compound	symmetry	method	result
monoclinic Ag₂PbAl₂Sn₃S₈	P2₁	HSE06 with spin-orbit coupling	HSE06+SOC band gap 2.17 eV; VBM spin splitting (HSE06) 2 meV; spin splitting at the bottom of the conduction band with the HSE06 hybrid functional 4 meV; coefficient of the k-linear term in the conduction-band-edge spin splitting calculated with HSE06 0.14 eV Å; Rashba character of the spin texture around the conduction band minimum in HSE06 0.00 %; valley splitting at the valence band maximum (HSE06) 0.000 meV
monoclinic Ge₇As₅	C2/m	HSE06 with spin-orbit coupling	HSE06+SOC band gap 1.70 eV; VBM spin splitting (HSE06) 0.000 meV; HSE06 k-linear spin-splitting coefficient at the VBM 0.00 eV Å; Rashba contribution to the spin texture at the valence band edge (HSE06) 0.00 %; spin splitting at the bottom of the conduction band with the HSE06 hybrid functional 0.000 meV; coefficient of the k-linear term in the conduction-band-edge spin splitting calculated with HSE06 0.00 eV Å